First-principles data

Task: estimate the DFT-r2SCAN result for Ag3Pd3InSb (Imm2).
Answer: volume 18 Å³/atom